Computed values

SmTlSe2 (11-20) surface in R-3m, 4.2 Å slab by HSE (remark: doubtful) -> EA 3.98 eV
CdSnGe2O6 in C2/c, (001) surface, 5.3 Å film by SG4 -> EA 3.77 eV
In4GaP3As2 in Imm2, (100) surface, 6.2 Å film by r²SCAN -> EA 4.51 eV
LiTiTe2 (10-10) surface in P-3m1, 10.1 Å slab by HSE (remark: doubtful) -> EA 4.45 eV
Sr2NF in Fd-3m, (001) surface, 5.3 Å film by HSE -> EA 1.39 eV
In3GaN2As2 in Cm, (010) surface, 5.7 Å film by GGA-PBEsol -> EA 4.47 eV
SnSiGe2 (10-10) surface in P-3m1, H-passivated thin film, t = 3.6 Å by r²SCAN -> EA 3.47 eV
Hg2STe (110) surface in I-42d, 4.4 Å slab by PBEsol+D3(BJ) -> EA 3.79 eV
KZnSb in P-6m2, (11-20) surface, 4.5 Å film by r²SCAN+SOC -> EA 2.23 eV
MoAlN2 (11-20) surface in P3m1, 6.0 Å slab by r²SCAN+SOC -> EA 3.43 eV
Rb2CrCl4 (dirubidium chromium tetrachloride) in I4/mmm, (100) surface plane, 5.0 Å slab by r²SCAN -> EA 3.54 eV
SrCa2N2 in P-3m1, (11-20) surface, 7.9 Å film by mBEEF -> EA 2.08 eV